First-principles data

* trigonal niobium hemicarbide (Nb2C) (P-3m1), -3.6% uniaxial strain along [0001], other dimensions held: HSE calculated band gap 0.00 eV; vs experiment: unstrained NbC0.5 (alloy, orthorhombic): band gap = 0 eV (a metal, no gap)
* Cd2Zn3Te5 (R3m): r2SCANh calculated direct band gap 1.828 eV; vs experiment: Cd0.4Zn0.6Te (alloy, zincblende, F-43m): optical gap = 1.7 eV (film, direct, thermally evaporated, annealed at 400 C in Ar, UV-VIS-NIR spectroscopy)
* HfPdCuIn (F-43m): r²SCAN cell volume per atom 16.8 Å3/atom
* monoclinic beryllium cadmium selenide BeCdSe2 (Cm), at 1 GPa: HSE calculated band gap 2.51 eV
* tetragonal lanthanum rhodium phosphide LaRhP (I4_1md), -0.8% uniaxial strain along [110]: HISS+SOC cell volume per atom 20.2 Å3/atom
* Mn2FeGe (F-43m): HSE12 net spin moment 2.90 μB per atom
* cubic gallium aluminum nitride Ga3AlN4 (P-43m), -0.8% uniaxial strain along [001]: r²SCAN cell volume per atom 11.1 Å3/atom
* trigonal CaMg2P2O8 (P-3): MACE-MPA-0 (machine-learned potential) formation enthalpy -2.88 eV/atom
* tetragonal lithium tetrathioantimonate (Li3SbS4) (I-42m): HSE a 5.648 angstrom, lattice parameter c 10.93 angstrom, density ρ 2.580 g/cm3, average nearest-neighbour interatomic distance 2.381 angstrom, S–neighbour distance averaged over the 4 closest atoms 2.421 angstrom
* Pt2Cu3 (R-3m): HSE elastic modulus C33 278.3 GPa, elastic modulus C44 48.08 GPa, Poisson's ratio (Voigt–Reuss–Hill average) 0.325, polycrystalline longitudinal elastic wave velocity v_l 4.474 km/s, S-wave velocity of the polycrystalline material 2.278 km/s, θ_D from elastic constants 319.7 K
* tetragonal Sc2Au2CuZnAl2 (P-4m2): r2SCAN+SOC N(E) within ~0.2 eV of E_F 0.217 states/eV per atom
* BaBiO2I (I4mm): r²SCAN calculated band gap 2.36 eV